compound; symmetry; theory; remark; mean density of states in a window of roughly ±0.2 eV centred on E_F [states/eV per atom]; average v_F [10⁵ m/s]
RuCo; R-3m; WC; not the ground state; 1.373; 4.085